Simulation summary

Crystal & Space group & Functional & Remark & Magnetization M [μ_B/atom] \\
\hline
hexagonal manganese metagermanate & P63/mmc & r²SCAN & - & 0.0 \\
TcTe3O8 & Ia-3 & r²SCAN & - & 0.0 \\
hexagonal TiAsH & P-6m2 & r²SCAN & - & 0.0 \\
BaTa3Zn5 & P-3m1 & r²SCAN & the magnetic order is undecided & 0.0 \\
hexagonal vanadium monoxide & P63/mmc & r2SCAN+U & - & 0.0 \\
Fe4O5 & C2 & r2SCAN+U & - & 0.0 \\
tetragonal Sr6Pb2NF & P4/mmm & r2SCAN+rVV10 & - & 0.0 \\
orthorhombic CdGaSbSe & Pmn21 & r2SCAN+rVV10 & - & 0.0 \\
Ti3CoOs & I4mm & PBEsol & - & 0.0 \\
K3AlSb2 & Ibam & r2SCAN+rVV10 & - & 0.0 \\
cubic germanium(IV) nitride & I-43d & r²SCAN & - & 0.0 \\
NiSn2Te3 & P21/m & r2SCAN+rVV10 & - & 0.0 \\
VAu2N & I4/mmm & r²SCAN & the magnetic order is undecided & 0.0 \\
triclinic AlVSeS3 & P-1 & r2SCAN+rVV10 & - & 0.2 \\
rhombohedral Ga2WN4 & R-3 & r2SCAN+rVV10 & - & 0.0 \\
tetragonal K2Cu4Co2S5 & I4/mmm & PBEsol & the magnetic order is undecided & 0.1 \\